First-principles data

Compound, Symmetry, Case, Functional, Remark, Result
Al2Te5, C2/m, "Te vacancy, site 4i at 0.41 0 0.12", r²SCAN+rVV10 with HSE06 band edges, further charges may be stable, number of unpaired electrons in the 0 charge state 0.00; number of unpaired electrons in the -1 charge state 1; number of unpaired electrons in the -2 charge state 0.00
lanthanum orthoantimonate, P2₁/c, europium substitutional on lanthanum, r²SCAN with HSE06 band edges, -, number of unpaired electrons in the +1 charge state 5; number of unpaired electrons in the 0 charge state 6; number of unpaired electrons in the -1 charge state 7
O8 Sr2 Zr3, C2/m, "nickel substitutional on zirconium, 4h position, fractional coordinates 0, 0.26, 0.5", r²SCAN with HSE06 band edges, further charges may be stable, number of unpaired electrons in the +3 charge state 1; number of unpaired electrons in the +2 charge state 0.00; number of unpaired electrons in the 0 charge state 0.00; number of unpaired electrons in the -2 charge state 2; number of unpaired electrons in the -3 charge state 1; number of unpaired electrons in the -4 charge state 0.00
scheelite-type dysprosium niobate, -, nitrogen substitutional on oxygen, r²SCAN with HSE06 band edges, further charges may be stable, number of unpaired electrons in the +3 charge state 0.00; number of unpaired electrons in the +2 charge state 1; number of unpaired electrons in the +1 charge state 0.00; number of unpaired electrons in the 0 charge state 1; number of unpaired electrons in the -1 charge state 0.00
Ge1 Sc2 Te4, C2/m, gallium substitutional on germanium, r²SCAN+rVV10 with HSE06 band edges, -, number of unpaired electrons in the 0 charge state 1; number of unpaired electrons in the -1 charge state 0.00
O8 Sc1 Se2 V1, P2₁/c, vanadium self-interstitial, r²SCAN with HSE06 band edges, -, number of unpaired electrons in the +5 charge state 0.00; number of unpaired electrons in the +4 charge state 1; number of unpaired electrons in the +3 charge state 2; number of unpaired electrons in the +2 charge state 3; number of unpaired electrons in the 0 charge state 1
Nb3 Sb2 Te5, I4̄3m, missing niobium atom, r²SCAN with HSE06 band edges, further charges may be stable, number of unpaired electrons in the +1 charge state 0.00; number of unpaired electrons in the 0 charge state 1; number of unpaired electrons in the -1 charge state 0.00; number of unpaired electrons in the -2 charge state 1
karrooite (magnesium dititanate), -, interstitial hydrogen atom, r²SCAN with HSE06 band edges, further charges may be stable, number of unpaired electrons in the +1 charge state 0.00; number of unpaired electrons in the 0 charge state 1